When Pt4NiAg (space group #123) (without spin polarization) is calculated with DFT (LDA) (remark: doubtful: it includes the strain energy of another functional's geometry), the relative energy E_rel (FM-initialized state taken as zero) is -25.99 meV per Ni atom.

We ran DFT-HSE06 on Li2SnF6 (space group #150) and found that its theoretical electronic band gap is 7.9 eV.

When Ni2P (space group #140) is calculated with DFT (LDA), the formation energy from the elements is -0.3 eV per atom. Experiment gives Ni2P (P-62m) a formation enthalpy of -44 kcal/mol (298 K).

We ran r2SCAN50 on Tl2SnSeTe (space group #11) (cell parameters taken from K2SnSeTe) (remark: doubtful) and found that its onset energy of strong light absorption (abs. coeff. 10/μm) is 2.917 eV and its optical reflectance for 589 nm light is 25.18 %.

We ran rev-vdW-DF2 on SbF4 (space group #1) and found that its me* is 1.04 m₀.

When CoNi5 (space group #10) (+1.5% biaxial strain parallel to (100)) is calculated with PBEsol+DMFT, the largest paramagnetic-state d-shell local moment at long times is 1.244 μ_B, the max. instantaneous d moment is 1.746 μ_B and the QP mass enhancement is 2.525.

We ran AM05 on ZrTaNb6 (space group #38) and found that its density of electronic states g(E) within roughly 0.2 eV on either side of the Fermi level is 1.531 states/eV per atom.

When omega-phase Ti (under uniaxial strain of +0.5% in the [0001] direction) is calculated with DFT-HSE06, the theoretical electronic band gap is 0.0 eV. Experimentally, unstrained Ti (hexagonal) has a band gap of 0 eV (a metal, no gap).